Simulation summary

* KLi2F3 (Immm), under biaxial strain of +1.6% in the (010) plane, other dimensions fixed: DFT-PBEsol (remark: without LO-TO splitting) ω_max(Γ) 445 cm^-1